| Formula | Space group | System | experimental value | Method | Remark | Result |
|---|---|---|---|---|---|---|
| delafossite AgAlO2 | R-3m | - | - | hybrid DFT (HSE06) | - | magnetic moment per atom 0.00 μB/atom |
| CsTa3Se6 | P-62m | - | - | DFT (r2SCAN) | - | surface energy for the energetically favored orientation and termination 0.15 J/m2; work function ϕ of the energetically favoured termination of the easiest-to-form crystal face 5.48 eV |
| MnVW4Se12 | P1 | - | - | r2SCAN+rVV10 | - | maximum local moment m_max 2.74 μ_B; magnetization 0.00 T; unsigned degree of spin polarisation at E_F 38 % |
| ZrIrZn | Cmcm, no. 63 | - | - | DFT (r2SCAN) | - | density 11.33 g/cm3; decomposition energy ΔE_d (compound minus competing phases) -118 meV/atom; E_coh 5.57 eV atom⁻¹; D(E_F) 0.37 per eV per atom |
| BiSe | I4/mmm, no. 139 | - | BiSe (hexagonal, P-3m1): density = 8.4 g/cm³ | vdW-DF3-opt2 | - | density 7.94 g/cm3; decomposition energy ΔE_d (compound minus competing phases) 101 meV/atom; D(E_F) 0.23 per eV per atom |
| Mg₂CdSb₂ | Ibca, no. 73 | - | - | DFT (r2SCAN) | - | volume 29.8 Å^3/atom |
| Sr₁₆Bi₇PdPtSc₇O₄₈ | P1, no. 1 | (110) surface plane | - | DFT (r2SCAN) | may be polar | surface energy γ 1.21 J/m2 |
| CuMg7Hg23BS32 | Cm | elements: B and Cu | - | DFT (r2SCAN) | - | lowest E_f(B_Cu + Cu_B) -0.08 eV |
| Ag2Ta3Se6 | Cmc21 | no spin | - | DFT (r2SCAN) | - | density 8.45 g/cm3; E_coh 4.77 eV atom⁻¹; D(E_F) 0.312 per eV per atom |
| CdAlSbTe | R3m, no. 160 | - | - | HSE06+D3 | - | magnetic moment per atom 0.00 μB/atom |
| NaYZn₂S₄ | P-3m1, no. 164 | - | - | hybrid DFT (HSE06) | - | theoretical minimum direct energy gap 3.32 eV; bandgap calculated with spin–orbit coupling (SOC) 2.95 eV |
| Hf3CoSi3 | C2/m | (20-1) surface | - | DFT (r2SCAN) | - | surface energy γ 2.13 J/m2 |